DFT results

Formula & System & Functional & Remark & Result \\
\hline
ferroelectric LiTaO$_3$ & C in an interstitial position (C$_\text{i}$) & r2SCAN with HSE06 band edges & a lower state may be missing & ZPL energy for hole capture by the +2 charge state 3.15 eV; relaxation energy E$_{rel}$ (hole capture, initial charge +2) 1.93 eV; PL FWHM (300 K, hole capture, initial charge +2) 0.97 eV \\
4H-SiC & C-B pair (C$_\text{i}$–B$_\text{Si}$), 4H polytype, charge 0, spin 1/2, on the hexagonal site of Si, about Cs symmetry, nucleus: Si with 4 C at 1.87 to 1.94 Å, 2.94 Å from the atom with the most spin, mean of 2 alike & r2SCAN on HSE06 geometries & - & Voronoi spin population of the atom 0.035 electrons \\
clean W(110) & C atom (in C6H13S; bonded to 2 H, C and S) of reacted HexSH (split into C6H13S (on W) and H (on W)), coverage 0.88 per nm² & RPBE ΔSCF on r2SCAN+rVV10 geometries & its lab check passed, but had no case like this; other products may be lower & carbon 1s electron binding energy below the Fermi level after calibration against a single experimental peak 284.86 eV \\
amorphous InGaZnO4 of low density (4.75 g/cm³) & 9 O atoms (those within 4 Å of the defect) at an O vacancy (charge +2; the missing O was bonded to 1 Ga and 2 Zn; nearest metals Ga at 2.5 Å, Zn at 2.8 Å, Zn at 2.9 Å, In at 3.0 Å and Ga at 3.7 Å) & r2SCAN meta-GGA & not checked against measurements; a learned potential made the glass; without the cell's charged background, about 0.2 eV higher per unit of positive charge & mean O 1s binding energy shift in the initial-state approximation, relative to the same atoms without the defect 0.38 eV \\